HSE06 + transition-state theory with a kT/h prefactor predicts that a Si dangling bond (backed by two Si and one Ge, a centre of the Pb family) near the interface of SiO2 on strained Si0.5Ge0.5(001), lattice-matched in-plane to Si (0.9 Å into the Si0.5Ge0.5 from interface 1, total charge 0, reaction: Si-H → H in one of that atom's back bonds) (remark: one path at one site in one model; this method missed its lab check) has a base-10 logarithm of the zero-point-corrected forward rate in s⁻¹ at 125 °C of -9.2 and a base-10 logarithm of the zero-point-corrected forward rate in s⁻¹ at 400 °C of 0.1.
LC-ωPBE + transition-state theory with a kT/h prefactor gives a Si dangling bond (backed by three O) near the interface of SiO2 on Si(001) under 1.5% biaxial compression (3.6 Å into the amorphous SiO2 from interface 2, total charge 0, reaction: Si• + H2 → Si-H + H) (remark: one path at one site in one model; an end point may not be fully relaxed; the same calculation in HSE06 missed its lab check) a base-10 logarithm of the zero-point-corrected forward rate in s⁻¹ at 125 °C of 7.8, a base-10 logarithm of the zero-point-corrected forward rate in s⁻¹ at 400 °C of 10.1, a log10 kr (s⁻¹, ZPE-corrected, T = 125 °C) of 10.1 and a log10 kr (s⁻¹, ZPE-corrected, T = 400 °C) of 11.5.